{"compound": "ErSi on 4H-SiC(0001)", "method": "r2SCAN with HSE06 band edges", "remark": "this method failed its lab check; 4f levels left out", "electron Schottky barrier [eV]": 1.09, "hole Schottky barrier [eV]": 2.04}
{"compound": "HfS3(001)/AlAs(110)", "method": "r2SCAN+rVV10 with HSE06 band edges", "VBM of HfS3 relative to AlAs [eV]": -0.72, "CBM of HfS3 relative to AlAs [eV]": -0.76}
{"compound": "Pnnm FeAs2(010) on R-3c TeO3(01-12)", "method": "r2SCAN+rVV10", "separation work [J/m2]": 2.12, "shortest distance across the interface [angstrom]": 1.79, "interfacial dipole [eV]": -3.21}
{"compound": "P63mc AlN(11-20) on Im-3m Ta(100)", "method": "r2SCAN+rVV10", "remark": "an idealized interface; this method failed its lab check", "inverse areal capacitance of the interface with ions held fixed [m²/F]": -1.2, "ΔEOT in the optical (ion-clamped) limit [angstrom]": -0.4}